| Crystal | System | Method | Remark | Mean F-P ICOHP for added F bonded to 1 P [eV] | Mean ICOBI per F–P bond, added F with 1 P neighbors |
|---|---|---|---|---|---|
| InP(110) slab, initially bare, with F surface coverage of 12.2 atoms per square nanometre | cell area 1.47 nm² | r2SCAN+rVV10 | a rebuilt layer, which a real surface needn't reach; from a provisional projection | -9.40 | 0.64 |